According to r²SCAN+D3(BJ), a neutral native vanadium interstitial in CsI3V (P6_3/mmc, #194) (supercell of 30 atoms) (remark: not the ground state) has a total spin magnetic moment of the cell of 17 μB and a maximum site-projected spin moment of 2.791 μB. According to PBEsol, Fe2Ni3Pd3 (Pmmm, #47) has a near-Fermi-level density of states (DOS, window half-width ≈ 0.4 eV) of 0.919 states/eV per atom, a DOS spin polarization near EF of -60.36 % and a maximum site-projected spin moment of 3.119 μB. According to PBEsol, FeMo3Nb4 (Pmmm, #47) has a net spin moment of 0.0 μB/atom. According to optB86b-vdW, a neutral missing Y atom (VY) (site 1 of 2) in ordered YSc1.5Al0.5N3 (C2, #5) (supercell of 48 atoms) has a maximum site-projected spin moment of 0.220 μB. At the MN12-L level, ordered Rb0.5K0.5CuH2 (F-43m, #216) shows a hole eff. mass (directional harmonic avg.) of 0.754 m₀. According to PBEsol+DMFT, the (001) surface plane of Ni3Rh2 (Immm, #71) (6.4 Å thin film) has a largest screened d-shell local moment in the paramagnetic phase of 0.509 μB, a highest instantaneous on-site magnetic moment of the d electrons of 1.260 μB and a quasiparticle mass enhancement 1/Z of 2.107. According to PET-OMat-S (machine-learned potential), Cd4Pt (I4/m, #87) has a compression modulus of 79 GPa. According to r2SCAN, a Si-on-Ga substitution (SiGa) in GaSc2Zn (P4/mmm, #123) (1/8 substitution) has a near-Fermi-level density of states (DOS, window half-width ≈ 0.4 eV) of 0.564 states/eV per atom. According to r2SCAN, the (0001) surface plane of C2Nb3 (R-3c, #167) (10.0 Å thin film) has an average nearest-neighbor distance of 2.114 angstrom, a distance between the top and bottom atomic planes of the slab of 9.224 angstrom and a shortest interatomic distance of 2.036 angstrom. At the rev-vdW-DF2 level, Sc6SiGe2Br6 (C2/m) shows a near-Fermi-level density of states (DOS, window half-width ≈ 0.4 eV) of 0.231 states/eV per atom and a ΔE_mix vs. R-3m Sc2GeBr2 and R-3m Sc2SiBr2 of 0.346 meV atom⁻¹. According to r2SCAN, NiO4V (C2/c, #15) has a maximum site-projected spin moment of 0.905 μB. According to DD-RSH-CAM, a neutral missing Ba atom (VBa) in BaCuLaS2Se (Cmcm, #63) (supercell of 36 atoms) (remark: doubtful) has a theoretical widest band gap in the vicinity of the Fermi level of 2.570 eV and a theoretical electronic gap between occupied and empty levels of 2.570 eV. According to r2SCAN, a Mn-on-Zn substitution (MnZn) in zinc-blende ZnS (F-43m, #216) (1/16 substitution) has a total spin magnetic moment of the cell of 5 μB and a maximum site-projected spin moment of 4.324 μB. At the HSE06 level, the (100) surface of CdZn4O5 (I-4) (7.3 Å film) shows a theoretical bandgap energy of 2.3 eV. At the HSE06 level, a neutral Hf vacancy in MgHfRhGa (F-43m) (32-atom cell, from the pure elements) (remark: doubtful: it includes the strain energy of another functional's geometry) shows an E_form of 1.1 eV. At the r2SCAN level, Cu2Ga9Y3 (C2/m, #12) shows a near-Fermi-level density of states (DOS, window half-width ≈ 0.4 eV) of 0.318 states/eV per atom.